Within DFT-r2SCAN, Cd2SnSiBi4 (I-42m) is found to have a density of 6.973 g/cm³, a mean distance to the nearest neighbour of 2.790 Å, a lattice constant a of 6.562 Å, a lattice constant c of 13.36 Å and a mean distance from the Bi site to its 4 nearest neighbours of 2.861 Å. Within DFT-PBEsol, NaLiSrSiO$_{4}$ (I-4, tetragonal) is found to have a mean electronic relative permittivity of 3.028, a long-wavelength refractive index (mean over directions) of 1.740 and a birefringence (extraordinary less ordinary index) of 0.029. Within DFT-PBEsol, PbZnSSe (P3m1, trigonal) (remark: without LO-TO splitting) is found to have a highest zone-center phonon of 319 cm-1. Within PBEsol+DMFT, TiGeSi (Fdd2, orthorhombic) is found to have a calculated band gap of 0.00 eV. Within DFT-r2SCAN, CaSiTeO6 (P-6c2) (+3% uniaxial strain along [0001]) (remark: without LO-TO splitting) is found to have a highest zone-center phonon of 824 cm-1. Within AM05, Ga$_{2}$AlAsSb$_{2}$ (P3m1, trigonal) (remark: doubtful: it includes the strain energy of another functional's geometry) is found to have a formation energy of -0.16 eV/atom. Zn$_{3}$MoN$_{4}$ (Pmn2$_{1}$, orthorhombic) (-3% (001) biaxial strain) was studied in DFT-r2SCAN, where its lowest optical phonon at the zone centre (negative if imaginary) equals 107.0 cm⁻¹, its mean electronic relative permittivity equals 7.140 and its long-wavelength refractive index (mean over directions) equals 2.672. Ca$_{5}$VO$_{6}$ (C2/m, monoclinic) (uniaxial [010] strain of -2%) was studied in r²SCANh (remark: not the ground state), where its calculated band gap equals 2.37 eV. Mn4Pt4BiSb3 (P-43m) was studied in PET-OMat-S (machine-learned potential), where its lowest optical phonon at the zone centre (negative if imaginary) equals 72.19 cm⁻¹. Within PBEsol+D3, BiAlF$_{6}$ (R-3, rhombohedral) (remark: doubtful: it relaxed to a cell whose proportions differ from the given one's by over 8%) is found to have a bulk modulus of 46 GPa. Within GW (G0W0 from HSE06), LiBSnO4 (I-4) is found to have a calculated smallest direct gap of 6.241 eV. Within SCAN0, Ga2AlSb3 (I-4m2) is found to have a calculated band gap of 1.56 eV.